{"compound": "rhombohedral MnZrO₃", "space_group": "R3̄, No. 148", "method": "r²SCAN", "density [g/cm³]": 5.275, "mean distance to the nearest neighbour [Å]": 2.059, "lattice constant a [Å]": 5.427, "lattice constant c [Å]": 14.38, "mean distance from the Zr site to its 6 nearest neighbours [Å]": 2.117}
{"compound": "triclinic Cu₂C₄N₂H₄IBr", "space_group": "P1, No. 1", "method": "r²SCAN+D3(BJ)", "volume [Å³ per atom]": 14.1}
{"compound": "rhombohedral La₂LuAlO₆", "space_group": "R3̄, No. 148", "method": "r²SCAN", "lowest optical phonon at the zone centre (negative if imaginary) [cm⁻¹]": 58.42}
{"compound": "tetragonal Ag₂HgGeTe₄", "space_group": "I4̄2m, No. 121", "method": "r²SCAN", "lowest optical phonon at the zone centre (negative if imaginary) [cm⁻¹]": 21.02}
{"compound": "tetragonal SrCo₂CuO₄", "space_group": "P4/mmm, No. 123", "method": "PBEsol", "formation energy [eV per atom]": -1.17}
{"compound": "rhombohedral Ba₂Pt", "space_group": "R3̄m, No. 166", "method": "PBEsol", "resistivity times mean free path, ρλ (mean over directions) [10⁻¹⁶ Ω m²]": 37.61, "resistivity times mean free path, ρλ (in the basal plane) [10⁻¹⁶ Ω m²]": 37.86, "resistivity times mean free path, ρλ (along c) [10⁻¹⁶ Ω m²]": 37.13, "Poisson's ratio (Hill average)": 0.297, "longitudinal speed of sound in a polycrystal [km/s]": 1.994, "transverse speed of sound in a polycrystal [km/s]": 1.072}
{"compound": "HfVSi2O7", "space_group": "C2", "method": "PET-OMat-S (machine-learned potential)", "shear modulus (Hill average) [GPa]": 72.11, "Young's modulus (Hill average) [GPa]": 186.3, "Poisson's ratio (Hill average)": 0.292, "longitudinal speed of sound in a polycrystal [km/s]": 7.011, "transverse speed of sound in a polycrystal [km/s]": 3.801, "elastic Debye temperature [K]": 551.1}
{"compound": "Fe2P-type Pd₂Ge", "system": "biaxial ε_∥ = -2%, (0001) plane", "method": "PBEsol", "volume [Å³ per atom]": 14.6}